First-principles data

With DFT-r2SCAN, we obtain for Co2 Pd1 (I4/mmm) a net magnetic moment μ of 1.38 μB per atom.

Calculations on F4 Hg1 Mn1 (P4̄3m) with revPBE yield a net magnetic moment μ of 0.00 μB per atom.

Calculations on GdVO4 (I41/amd) with DFT-PBE yield a net magnetic moment μ of 1.17 μB per atom.

With PBE+U, we obtain for Co4 O7 Zn1 (C2/c) a net magnetic moment μ of 0.00 μB per atom.

With DFT-HSE06, we obtain for Fe1 P2 S6 V1 (C2) (biaxially strained by +2% in the (001) plane) a net magnetic moment μ of 0.10 μB per atom.

Calculations on Mn1 O4 V1 (Imma) with PBE+U yield a net magnetic moment μ of 0.00 μB per atom.

Calculations on ordered Li₂Mg₀.₂₅Hg₀.₇₅Co (P4̄2m) with DFT-PBE yield a net magnetic moment μ of 0.00 μB per atom.

With DFT-r2SCAN, we obtain for Bi1 Mn1 N1 Sn1 (P3m1) (remark: not the ground state) a net magnetic moment μ of 1.10 μB per atom.

With DFT-r2SCAN, we obtain for O4 Ta1 Ti1 (P4̄m2) (lattice fixed to that of YTaO₄) a net magnetic moment μ of 0.16 μB per atom.

Calculations on Fe1 Ni4 Pt2 (R3̄m) with DFT (LDA) yield a net magnetic moment μ of 0.83 μB per atom.

Calculations on Re1 Se4 W1 (P6̄m2) with rev-vdW-DF2 yield a net magnetic moment μ of 0.07 μB per atom.

With DFT-r2SCAN, we obtain for Li2SrCrO4 (P3121) a net magnetic moment μ of 0.25 μB per atom.

With DFT-PBE, we obtain for Nb1 O6 Ru1 Sr2 (P4/mmm) (uniaxially strained by +2% along [001]) a net magnetic moment μ of 0.07 μB per atom.

With DFT-r2SCAN, we obtain for Fe7Si4 (P-6m2) (on the lattice of Fe7Ge4) a net magnetic moment μ of 1.47 μB per atom.

Calculations on triiron aluminide (Fm3̄m) with DFT-PBE yield a net magnetic moment μ of 1.50 μB per atom. Experiment gives Fe3Al (Fm-3m) a saturation moment per atom of 1.3 μB.

Calculations on manganese(II) telluride (P6₃/mmc) (biaxially strained by +3.6% in the (0001) plane) with DFT-PBEsol yield a net magnetic moment μ of 0.00 μB per atom.